Computed values

| crystal | system | theory | remark | result |
|---|---|---|---|---|
| gaseous SiH3Br | name: bromosilane | ωB97M-V without VV10//ωB97X-D3(BJ) | - | magnitude of the dipole moment 1.29 D; mean static electronic polarizability ⟨α⟩ 7.42 Å3 |
| freestanding (101)-oriented tetragonal ZrO2 (P42/nmc) thin film with a thickness of 5 cation layers | indexing cell: 3.6 × 3.6 × 5.2 Å, in-plane lattice: relaxed, reference area: as cut, surfaces: bare | one-shot HSE06 on r²SCAN+rVV10 orbitals and geometries | not checked against measurements; the k-mesh can miss a band edge | ionisation potential averaged over the two faces 8.18 eV; EA (average of both surfaces) 2.63 eV; theoretical VBM–CBM gap (counting any surface states) 5.5 eV |
| cleavage of the Ti–O bond by HCl in water for the TiF3-OTi(OH)3 cluster model of TiO2 | 3 additional explicit water molecules, 1 M preassociated etchant, incoming ligand binds to the metal first | B3LYP-D4/C-PCM | this method missed its lab check; the metal has fewer neighbors than in many solids, so may react far more easily than its film; the metal may hold too few waters; ωB97M-V's barriers on metals are below measured ones; forms with a further bridge, which can be much lower, were left out | Gibbs energy change at 25 °C on going from the structure at the foot of the ωB97M-V barrier to the one at its top 57.3 kJ mol⁻¹ |
| gas-phase reaction CH3CH(OH)CH2NCH2 → CH2CHCH2NCH2 + H2O | - | ωB97M(2)//PBE0-D3(BJ) | not checked against measurements | reaction enthalpy ΔrH at T = 298 K 71.2 kJ mol⁻¹ |
| model SiOCH: methylated a-SiO2, 2.8 Si-CH3 nm⁻², 1.4 OH nm⁻² | 1-hexyne adsorbed, in-plane cell area 1.45 nm² | transition-state theory on ωB97M-V//r²SCAN+rVV10 | not checked against measurements; one patch of a glass that a learned potential made; the slab may have a lower form | Arrhenius parameter Ea of molecular desorption at 250 °C 0.71 eV; 150 °C rate constant for desorption as the intact molecule, as log10(k/s⁻¹) 8.6; 250 °C rate constant for desorption as the intact molecule, as log10(k/s⁻¹) 10.3; 350 °C rate constant for desorption as the intact molecule, as log10(k/s⁻¹) 11.4; 450 °C rate constant for desorption as the intact molecule, as log10(k/s⁻¹) 12.1 |
| interstitial molecular O2 in low-density amorphous InGaZnO4 (ρ = 5.53 g/cm³) | charge -2, as a peroxide ion, with O bonded to Zn at 1.98 Å, Zn at 2.00 Å, and O bonded to Zn at 2.03 Å, In at 2.19 Å | DFT-r2SCAN | a learned potential made the glass | bond distance R_O–O 1.483 angstrom; maximum harmonic wavenumber ν̃_max of the defect atoms, host held fixed 870 cm-1; average Bader effective charge of the O in question -0.69 e |
| amorphous TiO2 with 4.1 OH per nm² | reaction Ru(tmm)(CO)3 → Ru(tmm)(CO)2* + CO (Ru(tmm)(CO)3 = tricarbonyl(trimethylenemethane)ruthenium) at a full inhibitor layer of acetylacetone (enol) (bound by Hacac + OH* → C5H7O2* + H2O; 2.0 per nm²), 1.46 nm² cell, gas at 10 Pa | transition-state theory on optB88-vdW//r²SCAN+rVV10 | not checked against measurements; an unconfirmed saddle; one patch of a glass that a learned potential made; with estimated vibrations | log10(r_net / s⁻¹) per site at 150 °C, competing reactions neglected -13.1; log10(r_net / s⁻¹) per site at 250 °C, competing reactions neglected -10.8; log10(r_net / s⁻¹) per site at 350 °C, competing reactions neglected -9.2 |
| V_O with added N near the a-HfO2/a-In3GaZn2O8 interface | d_int = 0.5 Å (in a-In3GaZn2O8, from interface #1) | HISS | one site in one model; a metastable level in HSE06; the same calculation in HSE06 missed its lab check | (+1/0) charge transition level above the a-In3GaZn2O8 VBM 1.70 eV |
| rutile stannic oxide | V_O, charge +2, atom: Sn with 5 O at 1.97 to 2.05 Å, 2.3 Å from the defect | DFT-r2SCAN | - | Sn Bader charge q (ground state) 2.48 e; Sn Bader charge variation ΔQ with respect to the perfect lattice -0.10 e |
| GaN (gallium(III) nitride) | Ag_Ga, μ_tot(q = +1) = 3 μB, μ_tot(q = 0) = 2 μB | DD-r²SCAN | - | ΔQ in the one-dimensional configuration coordinate diagram (+1/0) 1.30 amu^½ Å; largest atomic displacement between the +1 and 0 charge states 0.07 angstrom |
| wurtzite AlN with In on 16.7% of the cation sites, with the dopants filling whole columns along c | stress-free, Al40In8N48 cell, single domain | DFT-r2SCAN | not checked against measurements | piezoelectric stress constant e33 1.39 C m⁻²; piezoelectric stress constant e31 -0.58 C m⁻²; piezoelectric stress constant e15 -0.33 C m⁻²; thin-film piezoelectric stress constant e31,f (clamped) -0.98 C m⁻² |
| amorphous In-Ga-Zn-O (In:Ga:Zn = 1:2:1) | Zn atom (bonded to 5 O at 1.88 to 2.48 Å), pristine, quenched model 1 | LAK on r²SCAN geometries | such values missed their lab check; a learned potential made the glass | ⁶⁷Zn NQCC (C_Q) 32.5 MHz |